Sn₂Bi₂Te₅ (space group P3̄m1, No. 164) | HSE06 hybrid DFT | net magnetic moment: 0.00 μB/atom
ScLaS₃ (space group Pnma, No. 62) | r2SCAN meta-GGA | net magnetic moment: 0.00 μB/atom
In₄NaBr₅ (space group Pmma, No. 51) | r²SCAN+rVV10 | net magnetic moment: 0.00 μB/atom
TaHfYO₆ (space group Cc, No. 9) | r2SCAN meta-GGA | formation energy: -3.60 eV/atom
ZnCoGe (space group Fddd, No. 70) | r2SCAN meta-GGA | volume: 13.7 Å³/atom
CaLi₃SiN₃ (space group C2/m, No. 12) | HSE06 hybrid DFT | computed least direct gap: 4.48 eV
Co₂Ta (space group I4/mmm, No. 139) | r2SCAN meta-GGA | formation energy: -0.12 eV/atom
Hg₂Th (space group P6₃/mmc, No. 194) | r2SCAN meta-GGA | formation energy: -0.36 eV/atom
Ta₂HgO₆ (space group P3̄1m, No. 162) | HSE06 hybrid DFT | volume: 13.2 Å³/atom
La2Pt2AsP (space group P-3m1) | r2SCAN meta-GGA | shear modulus: 49 GPa | Young's modulus: 128 GPa
cubic WNa₂O₄ | r²SCANh | formation energy: -2.32 eV/atom; vs measured: formation enthalpy -2.291 eV/atom (cubic, 298 K)
Be₈Ni₃B (space group R3m, No. 160) | r2SCAN meta-GGA | volume: 7.9 Å³/atom
Mg₃Ca₃Sb₄ (space group R3̄m, No. 166) | r2SCAN meta-GGA | volume: 29.1 Å³/atom
FeMn₈Ge (space group I4₁/amd, No. 141) | r2SCAN meta-GGA | net magnetic moment: 0.00 μB/atom
Ag₄La₃Si₄ (space group Immm, No. 71) | r2SCAN meta-GGA | computed band gap: 0.00 eV
Cr5Ga3 (space group I4/mcm) | r2SCAN meta-GGA | net magnetic moment: 0.00 μB/atom